optB88-vdW predicts that La4Sn3 [R-3, no. 148] has an electronic DOS in a window of about ±0.4 eV centered on the Fermi energy of 0.850 states/eV per atom.